[PET-OMAD-S (machine-learned potential)] Mg3GeSe4 in I-42m: formation enthalpy = -0.86 eV atom⁻¹
[vdW-DF] ordered Hf0.5Ti1.5GeC3 in P3m1 (remark: doubtful: it includes the strain energy of another functional's geometry): formation enthalpy = -0.05 eV atom⁻¹
[r2SCAN] KRb2F3 in I4/mmm: formation enthalpy = -2.59 eV atom⁻¹
[r2SCAN] LaPdBi2 in P4/nmm: formation enthalpy = -0.81 eV atom⁻¹
[WC] MgHg5S3Se3 in P3m1: formation enthalpy = -0.36 eV atom⁻¹
[SCAN] AgCu3 in Pmmm (remark: doubtful: it includes the strain energy of another functional's geometry): formation enthalpy = 0.08 eV atom⁻¹
[rVV10] SbBiTeSe2 in Cm: formation enthalpy = -0.24 eV atom⁻¹
[PET-MAD-S 1.6 (machine-learned potential)] AgCuZnGeS4 in I-4: formation enthalpy = -0.53 eV atom⁻¹
[MS2] Cu2CdSiS2Te2 in C2 (remark: doubtful: it includes the strain energy of another functional's geometry): formation enthalpy = -0.27 eV atom⁻¹
[r2SCAN] MnAu7 in I4/mmm: formation enthalpy = -0.09 eV atom⁻¹
[WC] Be2CdHgSe4 in I-4: formation enthalpy = -0.58 eV atom⁻¹
[PET-OMat-S (machine-learned potential)] ordered Mg0.4Zn0.6S0.2Se0.8 in R3m: formation enthalpy = -0.95 eV atom⁻¹
[HSE06+D3(BJ)] Sn2TiSe6 in R-3: formation enthalpy = -0.65 eV atom⁻¹
[PET-MAD-S 1.6 (machine-learned potential)] CsN3 (cesium azide) in R-3m: formation enthalpy = -0.22 eV atom⁻¹; vs experiment: CsN3 (I4/mcm): formation enthalpy = -4.7 kcal/mol (298 K)
[LDA] VZr2CN2 in Imm2 (remark: doubtful: it includes the strain energy of another functional's geometry): formation enthalpy = -1.63 eV atom⁻¹
[HSE06] Ta4Mo5 in P-3m1 (remark: doubtful: it includes the strain energy of another functional's geometry): formation enthalpy = -0.21 eV atom⁻¹
[LDA] ordered ZnGe0.5Si0.5Sb0.5P1.5 in P1 (remark: doubtful: it includes the strain energy of another functional's geometry): formation enthalpy = -0.07 eV atom⁻¹
[r2SCAN+rVV10] Rb2Zn2OSe2 in C2/m (remark: doubtful: it includes the strain energy of another functional's geometry): formation enthalpy = -1.31 eV atom⁻¹
[rev-vdW-DF2] BaZnSnSi2 in I-4m2: formation enthalpy = -0.13 eV atom⁻¹
[LDA] SrIn2P2 in R-3m: formation enthalpy = -0.64 eV atom⁻¹
[LDA] ordered Rb0.5K1.5O in P-4m2: formation enthalpy = -1.43 eV atom⁻¹
[vdW-DF-cx] ScHf5 in P-62m (remark: doubtful: it includes the strain energy of another functional's geometry): formation enthalpy = 0.00 eV atom⁻¹
[PBEsol] ordered VMo0.5W0.5O5 in P-4 (remark: not the ground state; doubtful: it includes the strain energy of another functional's geometry): formation enthalpy = -2.19 eV atom⁻¹
[r2SCAN] ordered Cd0.8Zn0.2S0.2Se0.8 in R3m: formation enthalpy = -0.77 eV atom⁻¹